| formula | space group | functional | enthalpy of mixing ΔH_mix from the P-62m end members BaBr2 and BaCl2 [meV per atom] |
|---|---|---|---|
| Ba3Br2Cl4 | Amm2, No. 38 | optB88-vdW | 39.84 |